First-principles data

compound; system; functional; remark; initial-state Ga 1s core-level binding energy shift relative to the Ga average in the defect-free film [eV]; Ga 1s binding energy shift in the initial-state approximation, relative to the same atom without the defect [eV]
am-Ga₂O₃; "Ga atom (bonded to 5 O; 2.98 Å from the defect) at an O vacancy (charge 0; the missing O was bonded to 3 Ga; nearest metals Ga at 1.4 Å, Ga at 1.8 Å, Ga at 2.2 Å, Ga at 2.8 Å and Ga at 3.0 Å)"; r2SCAN; "not checked against measurements; a learned potential made the glass; with the core hole its sign may differ"; -0.01; 0.11
amorphous In-Ga-Zn oxide (In:Ga:Zn = 1:1:4); "Ga atom (neighbours O at 1.83, 1.84 and 1.86 Å; H at 1.65 Å; nearest metal Zn at 3.08 Å; 1.65 Å from the defect) at an O vacancy holding one H (charge +1; as H on metal; the missing O was bonded to 1 Ga and 2 Zn; nearest metals Ga at 1.8 Å, Zn at 2.1 Å, Zn at 2.8 Å, Zn at 3.2 Å and Zn at 3.3 Å)"; r2SCAN; "not checked against measurements; a learned potential made the glass; without the cell's charged background, about 0.2 eV higher per unit of positive charge; with the core hole its sign may differ"; 0.81; 0.64
In-Ga-O in the amorphous phase (In:Ga at. ratio 1:2); "Ga atom (bonded to 5 O; 3.46 Å from the defect) at an O vacancy holding two H (charge +2; as one H on metal and a hydroxyl; the missing O was bonded to 2 In and 1 Ga; nearest metals Ga at 1.9 Å, In at 2.3 Å, In at 2.4 Å, In at 3.4 Å and Ga at 3.5 Å)"; r2SCAN; "not checked against measurements; a learned potential made the glass; includes a lasting rearrangement of the glass; without the cell's charged background, about 0.2 eV higher per unit of positive charge; with the core hole its sign may differ"; -0.08; 0.30
Ga-Zn-O in the amorphous phase (Ga:Zn at. ratio 5:1); "Ga atom (bonded to 5 O; 3.48 Å from the defect) at an O vacancy holding one H (charge +1; as H on metal; the missing O was bonded to 2 Ga and 1 Zn; nearest metals Ga at 2.0 Å, Ga at 2.0 Å, Zn at 2.6 Å, Ga at 3.1 Å and Ga at 3.3 Å)"; r2SCAN; "not checked against measurements; a learned potential made the glass; without the cell's charged background, about 0.2 eV higher per unit of positive charge; with the core hole its sign may differ"; 0.15; -0.02
amorphous In-Ga-Zn-O (In:Ga:Zn = 1:3:6); "Ga atom (bonded to 4 O; 2.67 Å from the defect) at interstitial H (charge -1; as H on metal; nearest metals Zn at 1.6 Å, In at 2.2 Å, Zn at 2.6 Å, Ga at 2.7 Å and Ga at 3.1 Å)"; r2SCAN; "not checked against measurements; a learned potential made the glass; usually not the lowest form at this charge; includes a lasting rearrangement of the glass; without the cell's charged background, about 0.2 eV higher per unit of positive charge; with the core hole its sign may differ"; -0.03; 0.06
Ga-Zn-O in the amorphous phase (Ga:Zn at. ratio 1:1); "Ga atom (bonded to 4 O; 3.38 Å from the defect) at interstitial H (charge -1; as H on metal; nearest metals Zn at 1.7 Å, Zn at 1.7 Å, Ga at 3.1 Å, Ga at 3.2 Å and Ga at 3.4 Å)"; r2SCAN; "not checked against measurements; a learned potential made the glass; usually not the lowest form at this charge; without the cell's charged background, about 0.2 eV higher per unit of positive charge; with the core hole its sign may differ"; -0.33; -0.04
InGaZnO₄ (amorphous, quench rate = 270 K/ps); "Ga atom (bonded to 5 O; 3.39 Å from the defect) at two interstitial H from a split H2 (charge 0; as one H on metal and a hydroxyl; the metals nearest to either H are Zn at 1.7 Å, In at 2.1 Å, Zn at 2.5 Å, Zn at 2.5 Å and In at 2.7 Å)"; r2SCAN; "not checked against measurements; a learned potential made the glass; with the core hole its sign may differ"; 0.01; -0.05
amorphous Ga-Zn oxide (Ga:Zn = 2:1); "Ga atom (bonded to 4 O; 3.47 Å from the defect) at interstitial H (charge -1; as a hydroxyl; nearest metals Ga at 2.5 Å, Ga at 2.5 Å, Ga at 2.6 Å, Ga at 3.0 Å and Ga at 3.1 Å)"; r2SCAN; "not checked against measurements; a learned potential made the glass; metals trap two of the electrons; includes a lasting rearrangement of the glass; without the cell's charged background, about 0.2 eV higher per unit of positive charge; with the core hole its sign may differ"; 0.06; -0.10
In-Ga-O in the amorphous phase (In:Ga at. ratio 1:5); "Ga atom (bonded to 5 O; to 4 O without the defect; 3.85 Å from the defect) at an O vacancy (charge +2; the missing O was bonded to 2 In and 2 Ga; nearest metals Ga at 1.7 Å, Ga at 2.2 Å, In at 2.5 Å, In at 2.9 Å and Ga at 3.1 Å)"; r2SCAN; "not checked against measurements; a learned potential made the glass; includes a lasting rearrangement of the glass; without the cell's charged background, about 0.2 eV higher per unit of positive charge; with the core hole its sign may differ"; -0.16; -0.04
amorphous In-Ga-Zn-O (In:Ga:Zn = 5:1:6); "Ga atom (bonded to 4 O; 2.92 Å from the defect) at interstitial H (charge -1; as a hydroxyl; nearest metals Zn at 2.6 Å, In at 2.7 Å, Ga at 2.8 Å, In at 2.9 Å and In at 2.9 Å)"; r2SCAN; "not checked against measurements; a learned potential made the glass; it may ionize in a larger cell; metals trap two of the electrons, and in HSE06 such forms are almost never as stable as charge +1; without the cell's charged background, about 0.2 eV higher per unit of positive charge; with the core hole its sign may differ"; 0.53; 0.16
amorphous In-Ga oxide (In:Ga = 3:1); "Ga atom (neighbours O at 1.84, 1.89, 1.96 and 2.04 Å; H at 1.69 Å; nearest metal In at 3.15 Å; 1.69 Å from the defect) at interstitial H (charge -1; as H on metal; nearest metals Ga at 1.7 Å, In at 2.0 Å, Ga at 2.6 Å, In at 3.6 Å and Ga at 3.7 Å)"; r2SCAN; "not checked against measurements; a learned potential made the glass; usually not the lowest form at this charge; without the cell's charged background, about 0.2 eV higher per unit of positive charge; with the core hole its sign may differ"; -0.18; -0.14
amorphous In-Ga-Zn-O (In:Ga:Zn = 2:3:1); "Ga atom (bonded to 4 O; 3.77 Å from the defect) at interstitial H (charge -1; as H on metal; nearest metals Ga at 1.7 Å, In at 2.2 Å, Ga at 2.8 Å, Zn at 2.9 Å and In at 3.0 Å)"; r2SCAN; "not checked against measurements; a learned potential made the glass; usually not the lowest form at this charge; includes a lasting rearrangement of the glass; without the cell's charged background, about 0.2 eV higher per unit of positive charge; with the core hole its sign may differ"; -0.45; 0.09
amorphous In-Ga-Zn-O (In:Ga:Zn = 1:4:1); "Ga atom (bonded to 4 O; to 5 O without the defect; 2.46 Å from the defect) at interstitial H (charge -1; as a hydroxyl; nearest metals Ga at 2.4 Å, In at 2.4 Å, Ga at 2.5 Å, Zn at 2.6 Å and Ga at 2.7 Å)"; r2SCAN; "not checked against measurements; a learned potential made the glass; metals trap two of the electrons, and in HSE06 such forms are almost never as stable as charge +1; without the cell's charged background, about 0.2 eV higher per unit of positive charge; with the core hole its sign may differ"; 0.22; 0.04
In-Ga-O in the amorphous phase (In:Ga at. ratio 2:1); "Ga atom (bonded to 6 O; 3.41 Å from the defect) at an O vacancy holding one H (charge -1; as H on metal; the missing O was bonded to 2 In and 1 Ga; nearest metals Ga at 1.5 Å, In at 2.0 Å, In at 2.6 Å, In at 3.2 Å and Ga at 3.2 Å)"; r2SCAN; "not checked against measurements; a learned potential made the glass; it may ionize in a larger cell; metals trap two of the electrons, and in HSE06 such forms are almost never as stable as charge +1; without the cell's charged background, about 0.2 eV higher per unit of positive charge; with the core hole its sign may differ"; 0.03; -0.01
amorphous Ga-Zn oxide (Ga:Zn = 1:2); "Ga atom (bonded to 4 O; 2.61 Å from the defect) at interstitial H (charge -1; as a hydroxyl; nearest metals Zn at 2.4 Å, Ga at 2.6 Å, Zn at 2.6 Å, Ga at 2.6 Å and Zn at 3.0 Å)"; r2SCAN; "not checked against measurements; a learned potential made the glass; metals trap two of the electrons, and in HSE06 such forms are almost never as stable as charge +1; without the cell's charged background, about 0.2 eV higher per unit of positive charge; with the core hole its sign may differ"; -0.12; 0.08
amorphous In-Ga oxide (In:Ga = 1:1); "Ga atom (neighbours O at 1.83, 1.86, 1.86 and 1.89 Å; nearest metal Ga at 3.16 Å; 3.61 Å from the defect) at interstitial H (charge +1; as a hydroxyl; nearest metals Ga at 2.5 Å, In at 2.7 Å, In at 2.7 Å, Ga at 2.8 Å and In at 3.1 Å)"; r2SCAN; "not checked against measurements; a learned potential made the glass; without the cell's charged background, about 0.2 eV higher per unit of positive charge; with the core hole its sign may differ"; 0.18; 0.14
amorphous In-Ga-Zn oxide (In:Ga:Zn = 2:1:3); "Ga atom (bonded to 4 O; 3.79 Å from the defect) at interstitial H (charge -1; as H on metal; nearest metals In at 1.9 Å, In at 2.0 Å, In at 3.0 Å, Zn at 3.5 Å and Zn at 3.6 Å)"; r2SCAN; "not checked against measurements; a learned potential made the glass; usually not the lowest form at this charge; includes a lasting rearrangement of the glass; without the cell's charged background, about 0.2 eV higher per unit of positive charge; with the core hole its sign may differ"; -0.53; -0.01
amorphous Ga-Zn oxide (Ga:Zn = 1:5); "Ga atom (bonded to 4 O; 3.61 Å from the defect) at an O vacancy (charge 0; the missing O was bonded to 4 Zn; nearest metals Zn at 1.5 Å, Zn at 1.7 Å, Zn at 2.4 Å, Zn at 2.9 Å and Zn at 3.0 Å)"; r2SCAN; "not checked against measurements; a learned potential made the glass; includes a lasting rearrangement of the glass; with the core hole its sign may differ"; -0.16; 0.08
amorphous In-Ga-Zn-O (In:Ga:Zn = 1:3:2); "Ga atom (bonded to 4 O; 3.10 Å from the defect) at interstitial H (charge -1; as a hydroxyl; nearest metals Ga at 2.3 Å, Zn at 2.4 Å, Zn at 2.7 Å, In at 2.8 Å and Ga at 2.8 Å)"; r2SCAN; "not checked against measurements; a learned potential made the glass; metals trap two of the electrons, and in HSE06 such forms are almost never as stable as charge +1; includes a lasting rearrangement of the glass; without the cell's charged background, about 0.2 eV higher per unit of positive charge; with the core hole its sign may differ"; 0.00; 0.10
amorphous In-Ga-Zn-O (In:Ga:Zn = 1:2:1); "Ga atom (bonded to 4 O; to 5 O without the defect; 2.32 Å from the defect) at an O vacancy (charge +2; the missing O was bonded to 1 In and 3 Ga; nearest metals In at 2.0 Å, Ga at 2.3 Å, Ga at 2.3 Å, Ga at 2.6 Å and Ga at 3.4 Å)"; r2SCAN; "not checked against measurements; a learned potential made the glass; includes a lasting rearrangement of the glass; without the cell's charged background, about 0.2 eV higher per unit of positive charge; with the core hole its sign may differ"; 0.29; 0.08
amorphous In-Ga-Zn-O (In:Ga:Zn = 3:2:1); "Ga atom (with a share of the trapped electrons; neighbours O at 1.90, 1.92 and 2.12 Å; nearest metal Zn at 2.34 Å; 1.74 Å from the defect) at an O vacancy (charge 0; the missing O was bonded to 1 In, 1 Ga and 2 Zn; nearest metals Ga at 1.7 Å, Zn at 2.0 Å, In at 2.4 Å, Zn at 2.5 Å and Ga at 3.2 Å)"; r2SCAN; "not checked against measurements; a learned potential made the glass; with the core hole its sign may differ"; -0.04; -0.38
amorphous In-Ga-Zn-O (In:Ga:Zn = 1:1:2); "Ga atom (bonded to 4 O; 2.70 Å from the defect) at interstitial H (charge +1; as a hydroxyl; nearest metals Ga at 2.4 Å, Zn at 2.5 Å, Ga at 2.7 Å, Zn at 2.8 Å and In at 2.9 Å)"; r2SCAN; "not checked against measurements; a learned potential made the glass; without the cell's charged background, about 0.2 eV higher per unit of positive charge; with the core hole its sign may differ"; 0.04; 0.17